DFT results

* isolated system of one neutral carbon atom and one neutral rhodium atom, sign convention: + for a positive Rh end, state: lowest found: scalar-relativistic r2SCAN net electric dipole at a pair distance of 0.15 Å 0.57 D, net electric dipole at a pair distance of 0.2 Å 0.46 D, net electric dipole at a pair distance of 0.25 Å -1.34 D, net electric dipole at a pair distance of 0.3 Å 1.55 D, net electric dipole at a pair distance of 0.35 Å 0.78 D, net electric dipole at a pair distance of 0.4 Å -0.05 D
* gaseous TaI3: PBE0-D3(BJ) magnitude of the electric dipole moment, μ 1.05 D, HOMO level -5.64 eV, calculated HOMO-LUMO gap 2.37 eV, zero-point energy 4.2 kJ mol⁻¹, molar entropy in the standard state at 298 K 410 J/(mol K)
* gaseous Ir(EtCp)(CO)2: PBE0-D3(BJ) magnitude of the electric dipole moment, μ 4.18 D, HOMO level -5.92 eV, calculated HOMO-LUMO gap 5.24 eV, zero-point energy 416.0 kJ mol⁻¹, molar entropy in the standard state at 298 K 464 J/(mol K)
* gaseous Ir(CO)2(NO), name: dicarbonyl(nitrosyl)iridium: ωB97M-V without VV10//ωB97X-D3(BJ) μ$_{tot}$ 0.53 D